Calculated properties

Within r2SCAN on r2SCAN+rVV10 geometries, the adsorbed product of the step O-GaMe2* + H2O → O-GaMe(OH)* + CH4 (earlier: GaMe3 binds at O-H and loses Me as CH4) on hydroxylated α-cristobalite SiO₂(101) (single silanols, 4.9 OH/nm²) (coverage 0.61 per nm²) (remark: the product may have lower forms) is found to have an adsorption-induced vacuum level shift ΔE_vac (relative to the surface without adsorbate) of -0.39 eV. Within RPBE ΔSCF on r2SCAN+rVV10 geometries, a C atom (bonded to N and 2 C) of intact adsorbed aniline on adsorbate-free cubic-phase TaN(100) with structural distortion (coverage 0.65 per nm²) (remark: not checked against measurements; the thin slab distorts; the surface is metastable, as it has a lower form; the slab is probably too thin, so it may be 0.4 eV off) is found to have a core-level C 1s binding-energy shift (relative to C bonded to N and 2 C in gaseous aniline, after adding the adsorbate-free surface's work function) of -2.45 eV. The reaction O-H* + Hf(MeCp)2Me(OMe) → O-Hf(MeCp)2(OMe)* + CH4 (Hf(MeCp)2Me(OMe) = methoxo(methyl)bis(methylcyclopentadienyl)hafnium) at a full inhibitor layer of acetylacetone (enol) (bound by Hacac + OH* → C5H7O2* + H2O; 3.3 per nm²), less one molecule per cell, on a-HfO₂ (6.7 OH/nm²) (1.19 nm² cell, gas at 10 Pa) was studied in transition-state theory on rev-vdW-DF2//r2SCAN+rVV10 (remark: not checked against measurements; an unconfirmed saddle; one patch of a glass that a learned potential made; with estimated vibrations), where its Arrhenius Ea of the reaction from the adsorbed state at 250 °C equals 1.85 eV, its log10 of the forward rate constant from the adsorbed state (s⁻¹) at 250 °C equals -7.8, its log10 of the rate constant of the reverse reaction in s⁻¹ at 250 °C equals -6.5 and its log10 of the reaction probability at 250 °C equals -20.3. The reaction Mo(MeCp)(CO)2(NO) → O* + C8H7MoNO2* (Mo(MeCp)(CO)2(NO) = dicarbonyl(methylcyclopentadienyl)(nitrosyl)molybdenum) at a full inhibitor layer of (dimethylamino)trimethylsilane (bound by SiMe3(NMe2) → SiC5H14N* + ½ H2; 2.0 per nm²) on clean (110) surface of molybdenum (1.54 nm² cell, gas at 10 Pa) was studied in transition-state theory on rev-vdW-DF2//r2SCAN+rVV10 (remark: not checked against measurements; from a constrained structure, not a true saddle; the inhibitors move aside, over an unknown barrier; the rate leaves out the wait in a deeper state, so may be far too fast; the top may be a constrained point on the way into the layer; with estimated vibrations), where its log10(r_net / s⁻¹) per site at 150 °C, competing reactions neglected equals -2.6, its log10(r_net / s⁻¹) per site at 250 °C, competing reactions neglected equals -2.5 and its log10(r_net / s⁻¹) per site at 350 °C, competing reactions neglected equals -2.4. Within LAK + Landauer transport, the N-containing symmetric tilt CSL boundary Σ13 (320)[001] in fcc-Cu (interstitial, 1.45 solute atoms per nm²) (remark: the same calculation in r2SCAN missed its lab check on pure metals' clean boundaries; may not be converged) is found to have a solute contribution to the specific grain boundary resistance of 0.237 fΩ m², a Sharvin-corrected specific resistance of 0.357 fΩ m², an average reflection probability R of 29.3 % and an area-normalized Landauer conductance of 0.8213 ×10¹⁵ S/m². Within r²SCAN, the 12 O atoms (those within 4 Å of the defect) at an O vacancy holding one H (charge +1; as H on metal; the missing O was bonded to 1 Ga and 2 Zn; nearest metals Ga at 1.7 Å, Zn at 1.8 Å, Zn at 2.4 Å, Zn at 3.3 Å and Zn at 3.4 Å) in a-InGaZnO₄ at a low density of 5.53 g/cm³ (remark: not checked against measurements; a learned potential made the glass; without the cell's charged background, about 0.2 eV higher per unit of positive charge) is found to have an average initial-state O 1s core-level binding energy shift relative to the same atoms in the defect-free structure of 0.11 eV. MoO₂Cl₂ adsorbed on the silicon-terminated (112) face of tetragonal MoSi₂ already covered with 7.3 oxygen atoms per square nanometer (1.24 nm² cell) was studied in rev-vdW-DF2 (remark: the surface itself rearranges; an adsorbed state may be short-lived; it may split as it lands; the layer has a lower arrangement that the search missed; may include a further rebuilding of the surface), where its shortest Mo-Si distance (adsorbate Mo, surface Si) equals 2.29 angstrom, its shortest Mo(adsorbate)–Mo(surface) bond length equals 3.09 angstrom, its shortest Cl-Si distance (adsorbate Cl, surface Si) equals 2.25 angstrom, its shortest O-Si distance (adsorbate O, surface Si) equals 1.62 angstrom, its shortest O-Mo distance (adsorbate O, surface Mo) equals 2.29 angstrom and its length of the longest Mo-Cl bond within the adsorbed species equals 2.62 angstrom. Within r2SCAN+rVV10, monoclinic (P21/c) HfO2 with Y on 12.5% of the cation sites and compensating vacancies on 3.12% of the O sites, with the dopants filling adjacent cation planes in turn, normal to the polar phase's a axis (stress-free, Hf28Y4O62 cell) is found to have a mean Born charge of yttrium of 3.86 e, a mean Born charge of hafnium of 5.07 e and a mean Born charge of oxygen of -2.54 e.